Calculated properties

When a neutral Mg vacancy in MgY3N (space group Pm-3m) (40-atom cell, from the pure elements) is calculated with SevenNet-0 (machine-learned potential), the defect formation enthalpy ΔH_f is 0.64 eV.
When a neutral Pt vacancy (next to 4 Ga and 8 Pt) in TiPt6Ga (space group P4/mmm) (pure-element reservoirs, 32-atom supercell) is calculated with PET-MAD-S 1.6 (machine-learned potential), the defect formation enthalpy ΔH_f is 1.30 eV.
We ran MACE-MPA-0 (machine-learned potential) on a neutral Si antisite on the C site (next to 1 Si and 3 Ti) in TiSi2C3 (space group P3m1) (pure-element reservoirs, 54-atom supercell) and found that its defect formation enthalpy ΔH_f is 2.82 eV.
When a neutral Se vacancy in CuIn2S2Se2 (space group C2) (35-atom cell, from the pure elements) is calculated with hybrid DFT (HSE06) (remark: doubtful: it includes the strain energy of another functional's geometry), the defect formation enthalpy ΔH_f is -0.09 eV.
When a neutral Ti vacancy (site 3 of 3) in Ti4Ni2P3 (space group Amm2) (36-atom cell, from the pure elements) is calculated with OFR2 (remark: doubtful: it includes the strain energy of another functional's geometry), the defect formation enthalpy ΔH_f is 2.65 eV.
We ran DFT (PBEsol) on a neutral Ni antisite on the Pt site in MgPt2Ni (space group P4/mmm) (pure-element reservoirs, 32-atom supercell) and found that its defect formation enthalpy ΔH_f is 0.82 eV.
When a neutral Nb vacancy in a sheet of triniobium octabromide (33-atom supercell, Br-rich conditions) is calculated with DFT (r2SCAN), the defect formation enthalpy ΔH_f is -2.69 eV.
We ran MACE-MPA-0 (machine-learned potential) on a neutral Ti vacancy (site 2 of 2) in ZrTi2SnS8 (space group P3m1) (pure-element reservoirs, 36-atom supercell) (remark: doubtful: it includes the strain energy of another functional's geometry) and found that its defect formation enthalpy ΔH_f is 4.68 eV.
When a neutral As vacancy (site 2 of 7) in In3GaAl3As7 (space group Imm2) (28-atom cell, from the pure elements) is calculated with DFT (PBEsol), the defect formation enthalpy ΔH_f is 3.46 eV.
We ran DFT (PBEsol) on a neutral Au vacancy in Pd2AuSe3 (space group P-3m1) (36-atom cell, from the pure elements) and found that its defect formation enthalpy ΔH_f is 0.44 eV.
When a neutral Pd vacancy (12-fold site) in MgPd7Sb2As2 (space group C2/m) (pure-element reservoirs, 48-atom supercell) is calculated with DFT (r2SCAN), the defect formation enthalpy ΔH_f is 1.55 eV.
When a neutral Ti vacancy in K2Ag2TiSe4 (space group C222) (36-atom cell, from the pure elements) is calculated with SOGGA (remark: doubtful: it includes the strain energy of another functional's geometry), the defect formation enthalpy ΔH_f is 6.79 eV.
When a neutral Zr vacancy (site 2 of 2) in Zr2TiSiO8 (space group Cmm2) (48-atom cell, from the pure elements) is calculated with MACE-MPA-0+D3(BJ) (machine-learned potential), the defect formation enthalpy ΔH_f is 13.85 eV.
When a neutral Co vacancy in Co3Cu3S8 (space group R-3m) (pure-element reservoirs, 28-atom supercell) is calculated with DFT (r2SCAN), the defect formation enthalpy ΔH_f is 3.25 eV.
When neutral interstitial In in Sr6AgIn (space group C2/m) (pure-element reservoirs, 32-atom supercell) is calculated with hybrid DFT (HSE06) (remark: doubtful: it includes the strain energy of another functional's geometry), the defect formation enthalpy ΔH_f is -0.42 eV.
We ran hybrid DFT (HSE06) on a neutral Hg antisite on the Zn site (next to 3 S and 1 Te) in HgZn3STe3 (space group P3m1) (pure-element reservoirs, 32-atom supercell) (remark: doubtful: it includes the strain energy of another functional's geometry) and found that its defect formation enthalpy ΔH_f is 0.79 eV.
We ran DFT (LDA) on a neutral Bi antisite on the S site in KBiSTe (space group R3m) (pure-element reservoirs, 28-atom supercell) (remark: doubtful: it includes the strain energy of another functional's geometry) and found that its defect formation enthalpy ΔH_f is 2.41 eV.
We ran MACE-MPA-0 (machine-learned potential) on a neutral Si antisite on the Al site (8-fold site) in Fe2AlSi (space group Pm-3m) (pure-element reservoirs, 32-atom supercell) and found that its defect formation enthalpy ΔH_f is -0.41 eV.
We ran DFT (PBEsol) on a neutral Ni antisite on the Pt site (site 1 of 3) in Pt3PdNi7 (space group P1) (pure-element reservoirs, 33-atom supercell) and found that its defect formation enthalpy ΔH_f is 0.31 eV.
We ran DFT (PBEsol) on a neutral Au-on-Sc antisite (14-fold site) in Sc4AuAg2In (space group R-3m) (32-atom cell, from the pure elements) and found that its defect formation enthalpy ΔH_f is 0.20 eV.
We ran DFT (LDA) on a neutral Rh vacancy (next to 12 Rh) in YRh7 (space group Fm-3m) (32-atom supercell, Y-rich conditions) (remark: doubtful: it includes the strain energy of another functional's geometry) and found that its defect formation enthalpy ΔH_f is 3.09 eV.
We ran vdW-DF on a neutral Ta antisite on the Ti site in Hf2TiTaN (space group P4/mmm) (pure-element reservoirs, 30-atom supercell) (remark: doubtful: it includes the strain energy of another functional's geometry) and found that its defect formation enthalpy ΔH_f is 0.64 eV.
When neutral interstitial N in Ag3Sn (space group P6_3/mmc) (24-atom supercell, Sn-rich conditions) is calculated with DFT (r2SCAN), the defect formation enthalpy ΔH_f is 2.81 eV.
We ran DFT (PBEsol) on a neutral Al vacancy (next to 8 Al, 1 Nb and 3 Ti) in TiNbAl6 (space group C2/m) (pure-element reservoirs, 24-atom supercell) and found that its defect formation enthalpy ΔH_f is 2.80 eV.